Compound	System	Functional	Remark	Result
MoSi2 (C11b) (211) twin boundary with Cu on Mo sites	one solute per 0.85 nm² of GB, occupying the Mo site that is most compressed	DFT (r2SCAN)	not checked against measurements	segregation energy from a substitutional site in bulk MoSi2 (negative if bound) -0.67 eV
C substituting for Si at the coincidence interface of tetragonal MoSi2(110) with Si-terminated 3C-SiC(111)	1 solute per 0.71 nm², 4:9 surface unit cell match, twist angle 0.1°, SiC strain -2% and -2.3%	DFT (r2SCAN)	not checked against measurements; an idealized interface, with no sites tried inside the SiC; a lower, rearranged form isn't counted; the solute relaxes over 1 Å off that site	segregation energy from a substitutional site in bulk MoSi2 (negative if bound) (most stable site) -1.95 eV
silicon on Mo sites in the tetragonal MoSi2(110) / N-terminated TiN(111) coincidence interface	one antisite atom per 0.71 nm², 4:9 coincidence of surface cells, 0.1° rotation, TiN strained by 0.9% and 0.6%	DFT (r2SCAN)	not checked against measurements; an idealized interface, with no sites tried inside the TiN; the antisite atom relaxes over 1 Å off that site	segregation energy from a substitutional site in bulk MoSi2 (negative if bound) (most stable site) -5.84 eV
C substituting for Si at the coincidence interface of tetragonal MoSi2(110) with β-Si3N4(0001)	1 solute per 0.53 nm², 3:1 surface unit cell match, twist angle 29.9°, Si3N4 strain 3.1% and 2.8%	DFT-PBEsol	not checked against measurements; an idealized interface, with no sites tried inside the Si3N4; the solute relaxes over 1 Å off that site	segregation energy from a substitutional site in bulk MoSi2 (negative if bound) (most stable site) -1.83 eV
S substituting for Mo at the coincidence interface of tetragonal MoSi2(110) with Ti(0001)	one solute atom per 0.71 nm², matched at 4:9 surface cells, rotated by 0.1°, Ti strained by 2.8% and 2.5%	DFT-PBEsol	not checked against measurements; an idealized interface, with no sites tried inside the Ti	segregation energy from a substitutional site in bulk MoSi2 (negative if bound) (most stable site) -4.18 eV
Si-site As at the commensurate MoSi2(110)/TaN(0001) heterointerface, with tetragonal MoSi2 and Ta-terminated TaN of WC type	on the most open Si position, 1 solute per 0.71 nm², 4:9 surface-cell ratio, 0.1° in-plane rotation, TaN under 2.8% and 2.5% strain	DFT (r2SCAN)	not checked against measurements; an idealized interface, with no sites tried inside the TaN	segregation energy from a substitutional site in bulk MoSi2 (negative if bound) -0.02 eV
Mo substituting for Si at the coincidence interface of tetragonal MoSi2(110) with N-terminated wurtzite AlN(000-1)	substituting on the most compressed Si site, one antisite atom per 0.71 nm², matched at 4:9 surface cells, rotated by 0.1°, AlN strained by -2.8% and -3.1%	DFT (r2SCAN)	not checked against measurements; an idealized interface, with no sites tried inside the AlN	segregation energy from a substitutional site in bulk MoSi2 (negative if bound) -1.04 eV